Simulation summary

When NiInO3 (R3c) is calculated with PBEsol (remark: doubtful: the moment doesn't fit the electron count, so bands are partly filled on this k-mesh), the maximum local spin moment is 0.717 μ_B.
When a Mo substitutional on Ge (Mo_{Ge}) in clinopyroxene MgGeO3 (C2/c) (1/8 substitution) is calculated with r²SCAN, the net μ_spin per cell is 2 μ_B.
When a neutral Ga vacancy (V_{Ga}) in SnGa2In9 (Pmmm) (simulation box of 24 atoms) is calculated with r²SCAN, the average outward displacement of the defect's nearest neighbors is -0.087 angstrom and the largest displacement magnitude among host-lattice atoms is 0.761 angstrom.
We ran r²SCAN on Co6IrRuNb4 (P2/m) and found that its N(E) within ~0.4 eV of EF is 1.403 states/eV per atom and its Nb2IrCo3–Nb2RuCo3 mixing energy (R-3m endmembers as reference) is 1.153 meV atom⁻¹.
We ran LDA on a Sb substitutional on S (Sb_{S}) (site 1 of 3) in Ga3In5Se5S3 (P3m1) (1/9 substitution) (remark: doubtful) and found that its net μ_spin per cell is 0.115 μ_B and its maximum local spin moment is 0.057 μ_B.
We ran PET-OMat-S (machine-learned potential) on a (11-20)-oriented surface of SnRh2Mg4Ge (P-6m2) (film thickness 11.0 Å) and found that its specific surface energy is 0.95 J m⁻².
We ran PET-OMat-S (machine-learned potential) on ZnMoNb2 (P4/mmm) and found that its V/N is 16.7 A^3/atom.
When a (101)-oriented surface of rutile IrO2 (film thickness 5.2 Å) is calculated with r²SCAN, the specific surface energy is 1.93 J m⁻².